First-principles data

formula & symmetry & case & theory & remark & result \\
\hline
α-Al$_2$O$_3$ & - & K dopant on an Al site, with the pure elements as reservoirs & HSE & not checked against measurements & formation energy at the VBM for charge state +2 10.39 eV; formation energy at the VBM for charge state +1 10.71 eV; formation energy at the VBM for charge state 0 12.20 eV \\
Si$_2$CN$_4$ & Aea2 & Bi dopant on a C site, with chemical potentials relative to the elements of 0 eV for Bi and 0 eV for C & r²SCAN with HSE06 band edges & the host itself is unstable; the chemical potentials are unsure; not converged with the cell's size; an unsure finite-size correction; not checked against measurements & formation energy at the VBM for charge state -3 16.49 eV \\
PbZrO3 & Pbam & Nb on Pb's site, on the 4h site with 8 O neighbours at a mean 2.73 Å, in the growth that favours it most, with chemical potentials relative to the elements of -4.46 eV for Nb and 0 eV for Pb & r²SCAN with HSE06 band edges & an unsure finite-size correction; not checked against measurements & formation energy at the VBM for charge state -5 22.87 eV \\
luzonite-type Ga$_{0.75}$Al$_{0.25}$As & - & F dopant on an As site, an ordered alloy, in the growth that favours it most, with chemical potentials relative to the elements of -5.05 eV for F and -0.9 eV for As & r²SCAN with HSE06 band edges & not checked against measurements & formation energy at the VBM for charge state +2 1.61 eV; formation energy at the VBM for charge state +1 2.49 eV; formation energy at the VBM for charge state 0 2.91 eV; formation energy at the VBM for charge state -1 4.45 eV; formation energy at the VBM for charge state -2 5.70 eV; formation energy for E$_F$ in the middle of the band gap 2.91 eV \\
sphalerite ZnTe & - & vanadium dopant on a Zn site, in the growth that favours it most, with chemical potentials relative to the elements of -0.91 eV for V and -0.69 eV for Zn & r²SCAN+rVV10 with HSE06 band edges & not checked against measurements & formation energy at the VBM for charge state +1 0.35 eV; formation energy at the VBM for charge state 0 1.17 eV; formation energy at the VBM for charge state -1 3.30 eV; formation energy for E$_F$ in the middle of the band gap 1.17 eV \\
ZrSiO$_4$ & I4$_1$/amd & Ga dopant on a Si site, in the growth that favours it most, with chemical potentials relative to the elements of -3.57 eV for Ga and -7.11 eV for Si & r²SCAN with HSE06 band edges + a polaron self-interaction correction & not checked against measurements & formation energy at the VBM for charge state 0 2.59 eV \\
HfZrO4 & P21 & Ba on Zr's site, an ordered alloy, in the growth that favours it most, with chemical potentials relative to the elements of -5.74 eV for Ba and -9.04 eV for Zr & r²SCAN with HSE06 band edges & not converged with the cell's size; not checked against measurements & formation energy at the VBM for charge state 0 5.28 eV; formation energy at the VBM for charge state -2 8.20 eV; formation energy for E$_F$ in the middle of the band gap 2.49 eV \\
α-quartz GeO$_2$ & - & Ce dopant on a Ge site, in the growth that favours it most, with chemical potentials relative to the elements of -8.97 eV for Ce and -3.08 eV for Ge & r²SCAN with HSE06 band edges & not converged with the cell's size; not checked against measurements & formation energy at the VBM for charge state +2 -0.15 eV; formation energy at the VBM for charge state 0 2.06 eV; formation energy at the VBM for charge state -1 6.91 eV; formation energy for E$_F$ in the middle of the band gap 2.06 eV \\
ordered Mg$_{0.5}$Zn$_{0.5}$Se & P-4m2 & interstitial Ta atom, an ordered alloy, in the growth that favours it most, with chemical potentials relative to the elements of -0.11 eV for Ta & r²SCAN+rVV10 with HSE06 band edges & a lower state may be missing; the defect may not keep this charge in a larger cell; an unsure finite-size correction; not checked against measurements & formation energy at the VBM for charge state +5 0.10 eV \\
Mg3CdTe4 & P-43m & interstitial Pd, an ordered alloy, in the growth that favours it most, with chemical potentials relative to the elements of -0.35 eV for Pd & r²SCAN+rVV10 with HSE06 band edges & a lower state may be missing; not checked against measurements & formation energy at the VBM for charge state +2 0.56 eV; formation energy at the VBM for charge state +1 0.50 eV; formation energy at the VBM for charge state 0 1.07 eV; formation energy at the VBM for charge state -1 4.00 eV; formation energy at the VBM for charge state -2 6.92 eV; formation energy for E$_F$ in the middle of the band gap 1.07 eV \\
ordered In$_{0.25}$Al$_{0.75}$P & P-43m & interstitial Ta atom, an ordered alloy, in the growth that favours it most, with chemical potentials relative to the elements of -1.29 eV for Ta & r²SCAN with HSE06 band edges & a lower state may be missing; the defect may not keep this charge in a larger cell; an unsure finite-size correction; not checked against measurements & formation energy at the VBM for charge state +5 2.04 eV \\
trigonal LiNbO$_3$ & - & Co dopant on a Nb site, in the growth that favours it most, with chemical potentials relative to the elements of -1.87 eV for Co and -7.72 eV for Nb & r²SCAN with HSE06 band edges & an unsure finite-size correction; not checked against measurements & formation energy at the VBM for charge state +5 -3.37 eV \\